{"compound": "LaYInGa", "space_group": "F-43m", "system": "(110) surface, 7.9 Å film", "method": "r²SCAN+SOC", "work function [eV]": 3.53}
{"compound": "chalcopyrite cadmium silicon arsenide", "system": "point defect Sc_Cd, 1/8 substitution", "method": "MACE-MPA-0+D3(BJ) (machine-learned potential)", "substitution energy [eV]": -1.31}
{"compound": "Sr3Ca5", "space_group": "R-3m", "system": "(11-20) surface, 10.0 Å film", "method": "HSE06", "work function [eV]": 2.70}
{"compound": "UNi2P2", "space_group": "I4/mmm", "system": "(100) face, 3.7 Å thin film", "method": "PBEsol+SOC", "surface energy [J/m²]": 1.88}
{"compound": "tetragonal SrCuO2", "system": "point defect Si_Cu, 1/8 substitution", "method": "HSE06", "remark": "doubtful: the cell isn't fully relaxed", "density of states within about 0.4 eV of the Fermi level [states/eV per atom]": 0.161}
{"compound": "HfZrTiPd2Ni2As4", "space_group": "Pm", "system": "point defect Sb_As (8-fold site), 1/16 substitution", "method": "r2SCAN", "lattice constant a [Å]": 6.465, "lattice constant b [Å]": 3.841, "lattice constant c [Å]": 7.377, "mean distance from the doped site to its 8 nearest neighbours [Å]": 2.729, "change in volume per atom [%]": 0.905}
{"compound": "CaNbPd6", "space_group": "P4/mmm", "system": "point defect Mg_Ca, 1/4 substitution", "method": "r2SCAN", "density of states within about 0.4 eV of the Fermi level [states/eV per atom]": 0.401}
{"compound": "Sr2Pd2Bi3", "system": "film, in (100) orientation,, ≈11-Å-thick layer with the outermost Bi substituted by As, indices in the ordered crystal's lattice basis", "method": "TM", "remark": "doubtful", "density of states within about 0.2 eV of the Fermi level [states/eV per atom]": 0.287}
{"compound": "RhSbO4", "space_group": "P21/c", "system": "(010) face, 6.9 Å thin film", "method": "PBEsol", "surface energy [J/m²]": 1.36}
{"compound": "Ga3AlN3As", "space_group": "Pm", "system": "point defect Sn_Ga (site 4 of 6), 1/12 substitution", "method": "r2SCAN", "density of states within about 0.4 eV of the Fermi level [states/eV per atom]": 0.052}
{"compound": "Co3Ga", "space_group": "I4/mmm", "system": "(100) face, 5.4 Å thin film", "method": "HSE06", "remark": "doubtful", "work function [eV]": 4.20}
{"compound": "CsCuSe", "space_group": "Cmcm", "system": "(100) face, 5.4 Å thin film", "method": "PBEsol", "electron affinity [eV]": 0.84}
{"compound": "Ru4Ni", "space_group": "Immm", "system": "(001) face, 19.6 Å thin film", "method": "LDA", "density of states within about 0.2 eV of the Fermi level [states/eV per atom]": 1.068}
{"compound": "galena (PbS)", "space_group": "Fm-3m", "system": "(110) surface, 8.3 Å film", "method": "r2SCAN", "mean distance to the nearest neighbour [Å]": 2.736, "distance between the film's outermost nuclei [Å]": 6.491, "shortest distance between two atoms [Å]": 2.732}
{"compound": "Hf3TiSe8", "space_group": "P2/m", "system": "As substituting for Se (site 3 of 4), 12.5% As", "method": "HSEsol", "density of states within about 0.4 eV of the Fermi level [states/eV per atom]": 0.180}
{"compound": "CsCl-type AlY", "system": "(110) face, 15.1 Å thin film", "method": "PBEsol", "surface energy [J/m²]": 1.24}